Within ωB97M-V//r²SCAN+rVV10, the reaction O-H* + HfCp2Me2 → O-Hf(C5H5)Me2* + CpH (HfCp2Me2 = bis(cyclopentadienyl)dimethylhafnium) at a full inhibitor layer of bis(dimethylamino)dimethylsilane (bound by SiMe2(NMe2)2 + H* → SiC4H12N* + C2H7N; 1.7 per nm²), less one molecule per cell, on amorphous HfO2 surface with an OH density of 6.7 nm⁻² (1.19 nm² cell) (remark: not checked against measurements; one patch of a glass that a learned potential made) is found to have a reaction energy including product desorption, relative to the separated reactants of -0.35 eV.

Within rev-vdW-DF2, the Ir(CH2CHCH2)* → Ir* + CH2CHCH2* step on aluminum/iridium-terminated IrAl(110) (remark: this method puts whole depositions too far uphill) is found to have a ΔEr (each adsorbed species calculated separately) of 0.56 eV.

the reaction CH2CHC(C)O* + O* → CHCHC(C)O* + OH* on Ru(10-15) was studied in r²SCAN+rVV10//rev-vdW-DF2 (remark: not checked against measurements), where its ΔEr (each adsorbed species calculated separately) equals 0.44 eV.

the reaction acac* + CH3OH* → Hacac* + CH3O* on Pt(111) (Hacac: acetylacetone (enol), acac: acetylacetonate) was studied in r²SCAN+rVV10//rev-vdW-DF2 (remark: not checked against measurements), where its ΔEr (each adsorbed species calculated separately) equals 0.09 eV.

the elementary step Mo((CH3)3CN)(NH3)* → Mo(NH3)* + (CH3)3CN* over β-Mo2N(001) with mixed Mo/N termination was studied in optB88-vdW//rev-vdW-DF2 (remark: this method puts whole depositions too far uphill), where its ΔEr (each adsorbed species calculated separately) equals 0.19 eV.

The reaction C8H17S* → C8H16 + SH* at a full inhibitor layer of 1-octanethiol (bound by OctSH → C8H17S* + ½ H2; 6.1 per nm²) on bare Cu(111) (1.48 nm² cell) was studied in RPBE//r²SCAN+rVV10 (remark: r2SCAN+rVV10 missed its lab check on layers' densities and losses), where its ΔE_rxn to the separated products equals -1.11 eV.

Within optB88-vdW//rev-vdW-DF2, the reaction Mo((CH3)3CN)(N(CH3)2)2* → Mo((CH3)3CN)(N(CH3)2)* + N(CH3)2* on Mo(110) (remark: this method puts whole depositions too far uphill) is found to have a ΔEr (each adsorbed species calculated separately) of -0.36 eV.

the reaction OH* → H* + O* on Si-terminated tetragonal MoSi2(112) precovered with 14.5 O per nm² (1.24 nm² cell) was studied in rev-vdW-DF2 (remark: not checked against measurements; the surface itself rearranges; the layer rearranges into a lower form than its reference; the layer has a lower arrangement that the search missed; may include a further rebuilding of the surface), where its ΔEr (each adsorbed species calculated separately) equals -0.39 eV.

The reaction Si-O + HF → Si-F + H-O of one molecule with one Si-O bond in Si32C16O48H32 model of organosilicate glass (SiCOH) in which one bridge in four is CH2 (at one 1.62 Å bond picked for a low product, with the attacked Si bonded to 4 O, and the leaving O to 2 Si at an angle of 162° to the bond) was studied in PBE0-D3(BJ) on r²SCAN+rVV10 geometries (remark: the same calculation in r2SCAN+rVV10 missed its lab check on reaction energies; the glass is a bond-switching model), where its ΔE_rxn (vs. free molecule + empty glass, negative = favourable) equals -0.49 eV.

Within r²SCAN+rVV10//rev-vdW-DF2, surface decomposition of CH3* to CH2* + H* on the Si termination of NbSi2(10-12) (remark: not checked against measurements) is found to have a ΔEr (each adsorbed species calculated separately) of 0.06 eV.

the reaction Al(CH3CH(CH2)CH3)(acac)* → Al(acac)* + CH3CH(CH2)CH3* on Al/Ni-terminated NiAl(110) (acac: acetylacetonate) was studied in optB88-vdW//rev-vdW-DF2 (remark: this method puts whole depositions too far uphill), where its ΔEr (each adsorbed species calculated separately) equals 0.80 eV.

Within rev-vdW-DF2//r²SCAN+rVV10, the reaction O-[C3H9Si]* + AlMe3 → O-AlMe2* + [C3H9Si]Me (AlMe3 = trimethylaluminium) at a full inhibitor layer of (dimethylamino)trimethylsilane (bound by SiMe3(NMe2) + H* → SiC3H9* + C2H7N; 2.7 per nm²), less one molecule per cell, on amorphous Al2O3 surface with an OH density of 7.2 nm⁻² (1.11 nm² cell) (remark: not checked against measurements; one patch of a glass that a learned potential made; the slab has a lower form) is found to have a reaction energy to the adsorbed products, relative to the separated reactants of -0.94 eV and a reaction energy including product desorption, relative to the separated reactants of -0.35 eV.